DFT results

BaZn₂Si [Cmcm] was studied in HSE, where its electronic DOS in a window of about ±0.2 eV centered on the Fermi energy equals 0.199 states/eV per atom, its G_Hill equals 30.71 GPa, its Hill-averaged Young's modulus equals 75.58 GPa, its relative total energy (R3m phase taken as zero) equals -42.59 meV atom⁻¹, its polycrystalline Poisson's ratio ν (Hill average) equals 0.231 and its longitudinal acoustic velocity (polycrystalline average) equals 4.072 km s⁻¹. Within MS0, SrAg₂Sn₃ [P6/mmm] (on the lattice of SrAg2Al3) is found to have an electronic DOS in a window of about ±0.2 eV centered on the Fermi energy of 0.313 states/eV per atom.